{"compound": "RbLiBi2Mo4O16", "space_group": "C2/c", "method": "r²SCAN", "magnitude of the Li quadrupole coupling constant [MHz]": 0.138, "highest zero-field quadrupole resonance frequency of the Li nuclei [MHz]": 0.071, "V_zz(Bi) [×10²¹ V/m²]": 11.6, "electric field gradient asymmetry η at the bismuth nucleus": 0.95, "magnitude of the Bi quadrupole coupling constant [MHz]": 118, "highest zero-field quadrupole resonance frequency of the Bi nuclei [MHz]": 18.2}
{"compound": "AlPtTa", "space_group": "I4mm", "method": "r²SCAN", "magnitude of the Al quadrupole coupling constant [MHz]": 3.51, "highest zero-field quadrupole resonance frequency of the Al nuclei [MHz]": 1.05}
{"compound": "AlIrO6Sc", "space_group": "P-31c", "method": "r²SCAN", "magnitude of the Al quadrupole coupling constant [MHz]": 1.24, "highest zero-field quadrupole resonance frequency of the Al nuclei [MHz]": 0.366, "V_zz(O) [×10²¹ V/m²]": 6.88, "electric field gradient asymmetry η at the oxygen nucleus": 0.18, "magnitude of the O quadrupole coupling constant [MHz]": 4.26, "highest zero-field quadrupole resonance frequency of the O nuclei [MHz]": 1.27}
{"compound": "HfMoRhTi", "space_group": "P4mm", "method": "r²SCAN", "magnitude of the Mo quadrupole coupling constant [MHz]": 4.92, "highest zero-field quadrupole resonance frequency of the Mo nuclei [MHz]": 1.48, "V_zz(Rh) [×10²¹ V/m²]": -6.66, "electric field gradient asymmetry η at the rhodium nucleus": 0.00}
{"compound": "LuTiO3Cl", "space_group": "C2/m", "method": "r²SCAN", "magnitude of the Ti quadrupole coupling constant [MHz]": 16.5, "highest zero-field quadrupole resonance frequency of the Ti nuclei [MHz]": 3.36, "V_zz(Cl) [×10²¹ V/m²]": 1.41, "electric field gradient asymmetry η at the chlorine nucleus": 0.22, "magnitude of the Cl quadrupole coupling constant [MHz]": 2.79, "highest zero-field quadrupole resonance frequency of the Cl nuclei [MHz]": 1.40}
{"compound": "Ca3Mg2Ag3", "space_group": "P63/mcm", "method": "r²SCAN", "magnitude of the Mg quadrupole coupling constant [MHz]": 1.39, "highest zero-field quadrupole resonance frequency of the Mg nuclei [MHz]": 0.418, "V_zz(Ag) [×10²¹ V/m²]": 8.86, "electric field gradient asymmetry η at the silver nucleus": 0.05}
{"compound": "La4RuN", "space_group": "C2/m", "method": "r2SCAN+rVV10", "magnitude of the N quadrupole coupling constant [MHz]": 1.24, "highest zero-field quadrupole resonance frequency of the N nuclei [MHz]": 0.945}
{"compound": "BiMg2O6V", "space_group": "Cmcm", "method": "r²SCAN", "magnitude of the Mg quadrupole coupling constant [MHz]": 7.03, "highest zero-field quadrupole resonance frequency of the Mg nuclei [MHz]": 2.01, "V_zz(V) [×10²¹ V/m²]": 0.44, "electric field gradient asymmetry η at the vanadium nucleus": 0.79, "magnitude of the V quadrupole coupling constant [MHz]": 0.547, "highest zero-field quadrupole resonance frequency of the V nuclei [MHz]": 0.110}
{"compound": "K2O4Rb2Rh", "space_group": "C2/m", "method": "r²SCAN", "magnitude of the O quadrupole coupling constant [MHz]": 4.60, "highest zero-field quadrupole resonance frequency of the O nuclei [MHz]": 1.38}
{"compound": "RuSbTe", "space_group": "Pmn21", "method": "r²SCAN", "magnitude of the Sb quadrupole coupling constant [MHz]": 381, "highest zero-field quadrupole resonance frequency of the Sb nuclei [MHz]": 105, "V_zz(Te) [×10²¹ V/m²]": -11.7, "electric field gradient asymmetry η at the tellurium nucleus": 0.22}
{"compound": "CsNaWF6", "space_group": "P-31c", "method": "r2SCAN+U", "magnitude of the Na quadrupole coupling constant [MHz]": 1.03, "highest zero-field quadrupole resonance frequency of the Na nuclei [MHz]": 0.515, "V_zz(W) [×10²¹ V/m²]": 38.2, "electric field gradient asymmetry η at the tungsten nucleus": 0.00, "V_zz(F) [×10²¹ V/m²]": 7.92, "electric field gradient asymmetry η at the fluorine nucleus": 0.47}
{"compound": "Au3InPd2", "space_group": "Fddd", "method": "r²SCAN", "magnitude of the In quadrupole coupling constant [MHz]": 79.7, "highest zero-field quadrupole resonance frequency of the In nuclei [MHz]": 13.2}